DFT results

Formula  Space group  System  Theory  Remark  Result
RbCdAuS₂ (rubidium cadmium gold sulfide)  No. 54  electrons in the conduction band  HSE06 + SOC  -  peak thermoelectric power factor per relaxation time at 300 K for a thermopower magnitude of 100 μV/K or more 4.6 ×10¹⁰ W/(m K² s)
CuNi₂O₆Te  No. 1  -  r2SCAN+U  -  root-mean-square displacement of Cu along one axis at 0 K 0.040 angstrom; root-mean-square displacement of Ni along one axis at 0 K 0.039 angstrom; root-mean-square displacement of Te along one axis at 0 K 0.028 angstrom; root-mean-square displacement of O along one axis at 0 K 0.053 angstrom
Tl2MgPaSe4  P2/m  -  r2SCAN+rVV10  -  distance between the nearest magnesium and selenium atoms 2.80 angstrom; distance between the nearest protactinium and selenium atoms 2.83 angstrom; distance between the nearest thallium and selenium atoms 3.26 angstrom
AlCu₂InPt₂Zr₂  No. 115  -  r²SCAN  -  V_zz at the Pt nucleus 6.33 ×10²¹ V/m²; asymmetry parameter of the electric field gradient at Pt 0.69
BaV₂O₆·H₂O  No. 19  on the r2SCAN structure  evGW0  -  computed band gap 6.0 eV
Ba₃Ga₂Sb₄ (barium gallium antimonide)  No. 12  p-type carriers  r2SCAN + SOC  The undoped crystal's own electrons and holes change the coefficient by 10 μV/K or more up to 10²⁰ per cm³ at 300 K, up to 10²¹ at 600 K and up to 10²¹ at 900 K, and the second set's often at heavier doping and lower temperature too. Those values, of which some even have their sign reversed, hang on the overlap, and on giving electrons and holes the same relaxation time. r2SCAN can close a real gap. HSE06 gives these bands no gap  thermoelectric power (TEP) at 600 K with doping of 1e+20 per cubic centimetre 8 μV K⁻¹
Ba₄Ga₂O₇ (barium gallium oxide)  No. 14  Mg on the Ga site (MgGa), site 4e at 0.07 0.07 0.2, in the growth that favours it most  r2SCAN with HSE06 band edges  -  ΔH_f (E_F = E_VBM + E_g/2) -0.11 eV
double perovskite Ca₂MgO₆W  -  Mg-on-W antisite defect (MgW), in the growth that favours it most  r2SCAN with HSE06 band edges  further charges may be stable  ΔH_f (E_F = E_VBM + E_g/2) 5.01 eV
Ag₂BaS₃SnTe  No. 1  -  HSE06 + SOC  -  600 K thermoelectric power (TEP) without doping -150 μV K⁻¹
Rh2FeIn  P4/mmm  -  r²SCAN  -  single-crystal elastic constant C33 196 GPa
BaO₈TeV₂  No. 14  La on the Ba site (La_Ba)  r2SCAN with HSE06 band edges  further charges may be stable  classical activation barrier to radiationless hole capture at a centre of charge 0 0.69 eV
intermetallic RhPt₂Ag  No. 166  -  r²SCAN  -  mean atomic spin moment of rhodium including its induced spin density 1.03 μB; mean atomic spin moment of platinum including its induced spin density 0.27 μB